{"compound": "HfZr4NbN6 (hafnium zirconium niobium nitride)", "space_group": "P3m1", "system": "neutral zirconium-site vacancy (V_Zr) (site 3 of 4), 36 atoms per supercell", "method": "HSE06", "DOS within ~0.4 eV of EF [states/eV per atom]": 0.225}
{"compound": "Cu6Zn6In intermetallic", "space_group": "C2/m", "system": "neutral zinc-site vacancy (V_Zn) (site 1 of 3), 26 atoms per supercell", "method": "HSE06", "DOS within ~0.4 eV of EF [states/eV per atom]": 0.221}
{"compound": "TiMo6Co intermetallic", "space_group": "C2/m", "system": "neutral molybdenum-site vacancy (V_Mo) (next to 2 Co, 10 Mo and 2 Ti), 24 atoms per supercell", "method": "HSE06", "DOS within ~0.4 eV of EF [states/eV per atom]": 0.615, "spin polarisation in the vicinity of the Fermi level [%]": 8.99, "net spin magnetic moment per cell [Bohr magnetons]": 6.538, "largest single-site spin moment (m_max) [Bohr magnetons]": 2.110}
{"compound": "NiTi intermetallic", "space_group": "Pnma", "system": "molybdenum substituting for titanium (Mo_Ti), 1-in-16 replacement", "method": "PBEsol", "DOS within ~0.4 eV of EF [states/eV per atom]": 0.985}
{"compound": "SnGeSe3", "space_group": "P-31m", "system": "Sb substituting for Sn, 1 in 6", "method": "HSE06", "remark": "doubtful: the cells may differ in a second way, such as a distortion that only some of them made, so their differences needn't come from the stated change", "DOS within ~0.4 eV of EF [states/eV per atom]": 0.221}
{"compound": "Ta4Cr2C3 (tantalum chromium carbide)", "space_group": "P3m1", "system": "hafnium substituting for tantalum (Hf_Ta) (site 4 of 4), 1-in-16 replacement", "method": "HSE06", "DOS within ~0.4 eV of EF [states/eV per atom]": 0.292}
{"compound": "Pd3B (palladium boride)", "space_group": "Pnma", "system": "nickel substituting for palladium (Ni_Pd) (14-fold site), 1-in-24 replacement", "method": "r2SCAN", "DOS within ~0.4 eV of EF [states/eV per atom]": 0.376}
{"compound": "Ni2AgZnF8 (nickel silver zinc fluoride)", "space_group": "Cmmm", "system": "neutral fluorine-site vacancy (V_F) (next to 1 Ag, 1 F and 2 Ni), 24 atoms per supercell", "method": "HSE06", "remark": "not the ground state", "DOS within ~0.4 eV of EF [states/eV per atom]": 0.129, "spin polarisation in the vicinity of the Fermi level [%]": 55.17, "net spin magnetic moment per cell [Bohr magnetons]": 7, "largest single-site spin moment (m_max) [Bohr magnetons]": 1.783}
{"compound": "Nb6IrNi intermetallic", "space_group": "Pm-3", "system": "gold substituting for iridium (Au_Ir), 1-in-4 replacement", "method": "r2SCAN", "DOS within ~0.4 eV of EF [states/eV per atom]": 0.918}
{"compound": "CaRuBN", "space_group": "P4/nmm", "method": "r²SCAN+rVV10", "DOS within ~0.4 eV of EF [states/eV per atom]": 0.472}
{"compound": "Zr3FeSi3 (zirconium iron silicide)", "space_group": "C2/m", "method": "BEEF-vdW", "DOS within ~0.4 eV of EF [states/eV per atom]": 0.542}
{"compound": "Co2GaGe (cobalt gallium germanide)", "space_group": "Fm-3m", "system": "neutral germanium-on-cobalt antisite defect (Ge_Co), 32 atoms per supercell", "method": "BEEF-vdW", "DOS within ~0.4 eV of EF [states/eV per atom]": 0.530, "spin polarisation in the vicinity of the Fermi level [%]": -9.67, "net spin magnetic moment per cell [Bohr magnetons]": 9.219, "largest single-site spin moment (m_max) [Bohr magnetons]": 0.699}
{"compound": "MgCu2O3 (magnesium copper oxide)", "space_group": "Pmmn", "system": "fluorine substituting for oxygen (F_O) (5-fold site), doped with 8.33% fluorine", "method": "HSE06", "DOS within ~0.4 eV of EF [states/eV per atom]": 0.192}
{"compound": "Y3Ir2Pd intermetallic", "space_group": "C2/m", "system": "nickel substituting for palladium (Ni_Pd), 1-in-4 replacement", "method": "PBEsol", "DOS within ~0.4 eV of EF [states/eV per atom]": 0.466}
{"compound": "A15 Nb3Au", "method": "HSE06", "DOS within ~0.4 eV of EF [states/eV per atom]": 1.030}
{"compound": "Zr5Ti2N7 (zirconium titanium nitride)", "space_group": "R-3m", "method": "PBEsol", "DOS within ~0.4 eV of EF [states/eV per atom]": 0.347, "Hill shear modulus [GPa]": 167.5, "isotropic Young's modulus in the Voigt–Reuss–Hill (VRH) scheme [GPa]": 417.1, "elastic constant C11 [GPa]": 480.0, "elastic constant C12 [GPa]": 144.5, "elastic constant C13 [GPa]": 188.3}